Calculated properties

We ran r2SCAN shifted to the HSE06 gap on hexagonal BaGaAsO (No. 186) and found that its ordinary refractive index at 589 nm is 3.20 and its c-axis refractive index at 589 nm is 2.39.
When AgBi(SeO4)2 (I-4) is calculated with r2SCAN shifted to the HSE06 gap, the ordinary refractive index at 589 nm is 2.14 and the c-axis refractive index at 589 nm is 2.12.
We ran r2SCAN shifted to the HSE06 gap on monoclinic PdRuO₄ (No. 14) and found that its principal index of refraction at λ = 589 nm with vibration direction 4° from c is 3.24, its RI at 589 nm (almost normal to the bc plane) is 3.47 and its refractive index for 589 nm light polarised parallel to the b-axis is 3.51.
When monoclinic MnN₂O₂ (No. 11) is calculated with r2SCAN+rVV10 shifted to the HSE06 gap, the index of refraction at 589 nm for light polarized perpendicular to the ab-plane is 1.75, the refractive index for 589 nm light polarised parallel to the b-axis is 2.00 and the refractive index n along [100] at λ = 589 nm is 2.00.
When monoclinic CeBiFe₂O₆ (No. 7) is calculated with r2SCAN+U shifted to the HSE06 gap, the index of refraction at 589 nm for light polarized perpendicular to the ab-plane is 2.41, the refractive index for 589 nm light polarised parallel to the b-axis is 2.41 and the refractive index n along [100] at λ = 589 nm is 2.44.
We ran r2SCAN+rVV10 shifted to the HSE06 gap on orthorhombic CsBeVSe₃ (No. 63) and found that its refractive index n along [100] at λ = 589 nm is 1.96, its refractive index for 589 nm light polarised parallel to the b-axis is 2.50 and its c-axis refractive index at 589 nm is 2.63.
When triclinic CH₆N₆O₅ (No. 2) is calculated with r2SCAN+rVV10 shifted to the HSE06 gap, the n(589 nm) at 40° from the b axis is 1.57, the principal index of refraction at λ = 589 nm with vibration direction 6° from c is 1.76 and the index of refraction at 29° to the a-axis for a wavelength of 589 nm is 1.93.
When RbKTiCl6 (P312) is calculated with r2SCAN+rVV10 shifted to the HSE06 gap, the ordinary refractive index at 589 nm is 1.80 and the c-axis refractive index at 589 nm is 1.82.
We ran r2SCAN shifted to the HSE06 gap on orthorhombic Ca₃AlN₃ (No. 63) and found that its refractive index n along [100] at λ = 589 nm is 3.12, its refractive index for 589 nm light polarised parallel to the b-axis is 2.49 and its c-axis refractive index at 589 nm is 2.51.
We ran r2SCAN shifted to the HSE06 gap+SOC on Pb(NH3)2Br2 (C2/m) and found that its principal index of refraction at λ = 589 nm with vibration direction 42° from c is 1.78, its index of refraction at 35° to the a-axis for a wavelength of 589 nm is 2.00 and its refractive index for 589 nm light polarised parallel to the b-axis is 2.03.
We ran r2SCAN+rVV10 shifted to the HSE06 gap on Cs2AgAlCl6 (P-3m1) and found that its ordinary refractive index at 589 nm is 1.75 and its c-axis refractive index at 589 nm is 1.78.
We ran r2SCAN+U shifted to the HSE06 gap on triclinic CaNiP₂O₇ (No. 2) and found that its n (λ = 589 nm, E nearly ⊥ ab) is 1.69, its RI at 589 nm (almost normal to the bc plane) is 1.70 and its n(589 nm) at 7° from the b axis is 1.72.
We ran r2SCAN shifted to the HSE06 gap on rhombohedral AgBiIn₄S₈ (No. 160) and found that its ordinary refractive index at 589 nm is 2.96 and its c-axis refractive index at 589 nm is 3.05.
When MgCoPdO4 (Imma) is calculated with r2SCAN+U shifted to the HSE06 gap, the refractive index n along [100] at λ = 589 nm is 2.65, the refractive index for 589 nm light polarised parallel to the b-axis is 2.85 and the c-axis refractive index at 589 nm is 3.07.
When triclinic CrVO₃ (No. 1) is calculated with r2SCAN+U shifted to the HSE06 gap, the principal index of refraction at λ = 589 nm with vibration direction 43° from c is 2.47, the index of refraction at 35° to the a-axis for a wavelength of 589 nm is 2.50 and the n(589 nm) at 45° from the b axis is 2.52.
We ran r2SCAN+rVV10 shifted to the HSE06 gap on monoclinic Na₃LaSm₂Se₆ (No. 12) and found that its index of refraction at 589 nm for light polarized perpendicular to the ab-plane is 2.43, its refractive index for 589 nm light polarised parallel to the b-axis is 2.60 and its refractive index n along [100] at λ = 589 nm is 2.60.
When rhombohedral Mg₃CoBr₈ (No. 166) is calculated with r2SCAN+U+rVV10 shifted to the HSE06 gap, the ordinary refractive index at 589 nm is 1.91 and the c-axis refractive index at 589 nm is 1.87.
We ran r2SCAN shifted to the HSE06 gap+SOC on tetragonal LaBiOS₂ and found that its ordinary refractive index at 589 nm is 4.09 and its c-axis refractive index at 589 nm is 3.15.
We ran r2SCAN+rVV10 shifted to the HSE06 gap on triclinic C₁₀H₄Fe₂O₇S (No. 2) and found that its index of refraction at 25° to the a-axis for a wavelength of 589 nm is 1.90, its n(589 nm) at 9° from the b axis is 1.99 and its principal index of refraction at λ = 589 nm with vibration direction 17° from c is 2.09.
We ran r2SCAN+rVV10 shifted to the HSE06 gap on triclinic C₁₀H₂₀MgO₁₂ (No. 2) and found that its index of refraction at 50° to the a-axis for a wavelength of 589 nm is 1.51, its principal index of refraction at λ = 589 nm with vibration direction 30° from c is 1.72 and its n(589 nm) at 33° from the b axis is 1.76.
We ran r2SCAN shifted to the HSE06 gap on tetragonal LiAcOTe (No. 129) and found that its ordinary refractive index at 589 nm is 2.46 and its c-axis refractive index at 589 nm is 2.40.
We ran r2SCAN+rVV10 shifted to the HSE06 gap on C7H7ClCuN (P21/c) and found that its c-axis refractive index at 589 nm is 1.84, its refractive index for 589 nm light polarised parallel to the b-axis is 1.91 and its RI (589 nm, ⊥ bc plane) is 2.10.
When MgZnMn2O6 (R3) is calculated with r2SCAN+U shifted to the HSE06 gap, the ordinary refractive index at 589 nm is 2.48 and the c-axis refractive index at 589 nm is 2.37.
When C14H16CoN6O4S2 (P-1) is calculated with r2SCAN+rVV10 shifted to the HSE06 gap, the n(589 nm) at 19° from the b axis is 1.66, the principal index of refraction at λ = 589 nm with vibration direction 35° from c is 1.76 and the index of refraction at 18° to the a-axis for a wavelength of 589 nm is 1.86.